crystal; symmetry; method; formation energy [eV/atom]
ordered SrZr0.5Ti0.5O3; No. 225; LAK; -3.56